r²SCAN gives ordered Mg0.5Zn0.5S [I-42d, No. 122] ([110] axis strained uniaxially by +2%) an elastic strain energy of 1.810 meV atom⁻¹ and a uniaxial stress σ (positive in tension) of 1.367 GPa.
MACE-MPA-0+D3(BJ) (machine-learned potential) gives TiLa2BaO6 [R3, No. 146] a mean atomic volume of 16.2 A^3/atom.